Computed values

| crystal | symmetry | system | theory | remark | result |
|---|---|---|---|---|---|
| ordered ZnSe₀.₂₅Te₀.₇₅ | #160 | - | LDA | - | average volume per atom 26 Å³ per atom |
| Pt₆ZnGa | #65 | - | r²SCAN | doubtful: the cell and its end members may not have kept one structure | mixing energy relative to Pt₃Zn and Pt₃Ga in the I4/mmm structure -1.741 meV per atom |
| BaHfV₂O₈ | #164 | (101̄0) in-plane biaxial strain of -1% | r²SCAN | - | ΔE vs. the undeformed cell 1.134 meV per atom; mean biaxial stress (tension positive) -1.106 GPa |
| KLi₂LaAs₂ | #12 | - | r²SCAN | - | calculated energy band gap 1.3 eV |
| Pb3SnS4 | R-3m | - | PET-OMAD-S (machine-learned potential) | without LO-TO splitting | highest Γ-point phonon frequency 220 cm-1 |
| Co3Al | Fm-3m | - | HSE06 | - | density of states within about 0.2 eV of the Fermi energy 0.445 states/eV per atom; near-EF spin polarization -46.12 %; maximum local spin moment 2.228 Bohr magnetons |
| B₃GaSb₄ | #156 | - | GGA-PBEsol | - | lowest Γ-point phonon frequency excluding acoustic modes (imaginary reported as negative) 43.34 cm-1 |
| Ba₂GaNbO₆ | #225 | - | GGA-PBEsol | - | bulk elastic modulus 167 GPa |
| SnPt3S6Se2 | P3m1 | - | HSE06+D3(BJ) | - | enthalpy of formation -0.5 eV per atom |
| Hf₄N | #221 | - | PBEsol+SOC | without LO-TO splitting | highest Γ-point phonon frequency 506 cm-1 |
| CaCd₂Ag₂ | #139 | - | PET-OMat-S (machine-learned potential) | - | lowest Γ-point phonon frequency excluding acoustic modes (imaginary reported as negative) 59.56 cm-1 |
| PbSb₂Te₄ | #166 | - | MS-B86bl | doubtful: it includes the strain energy of another functional's geometry | enthalpy of formation -0.2 eV per atom |
| LaCuNiGe2 | I-4m2 | on the lattice of LaCuAuGe2 | r²SCAN | - | electrical resistivity at 300 K 26 μΩ cm |
| ordered Sc₀.₅Ga₀.₅N | #8 | +1% uniaxial strain parallel to [010] | HSE06 | - | unit cell dimension a 11.35 Å; b-axis lattice constant 3.417 Å; unit-cell parameter c 6.050 Å; crystallographic density Dx 4.737 g/cm^3; mean NN distance 1.981 Å; shortest Sc nearest-neighbour distance 2.050 Å |
| Cs₂RbPF₆ | #225 | - | PET-MAD-S 1.6 (machine-learned potential) | - | enthalpy of formation -2.6 eV per atom |
| TiNiSi₄ | #123 | (100) in-plane biaxial strain of +0.8% | r2SCAN+rVV10 | - | density of states within about 0.2 eV of the Fermi energy 0.351 states/eV per atom; Drude plasma energy ħω_p averaged over directions 4.017 eV; orientationally averaged ρλ figure of merit 16.17 10⁻¹⁶ Ω m²; ΔE vs. the undeformed cell 1.712 meV per atom; mean biaxial stress (tension positive) 2.416 GPa |
| CaLu₃ | #187 | - | HSE06 | doubtful: it includes the strain energy of another functional's geometry | enthalpy of formation 0.1 eV per atom |
| AuAsO₂ | #11 | - | GGA-PBEsol | - | static relative permittivity 28 |
| MgMoNi₂C | #123 | - | PET-OMat-S (machine-learned potential) | - | lowest Γ-point phonon frequency excluding acoustic modes (imaginary reported as negative) 90.79 cm-1 |
| B1 chromium monocarbide | - | (110) in-plane biaxial strain of -1.6% | HSE06 | without LO-TO splitting | highest Γ-point phonon frequency 498 cm-1 |
| Co₂SbAsS₂ | #4 | - | HSE06 | without LO-TO splitting | highest Γ-point phonon frequency 407 cm-1 |
| HfRePtSe₆ | #156 | - | r2SCAN+rVV10 | - | average volume per atom 23 Å³ per atom |
| HfPb2 | P4/nmm | - | SevenNet-l3i5 (machine-learned potential) | without LO-TO splitting | highest Γ-point phonon frequency 112 cm-1 |
| KNa₂Au₃SbAs | #160 | - | GGA-PBEsol | without LO-TO splitting | highest Γ-point phonon frequency 224 cm-1 |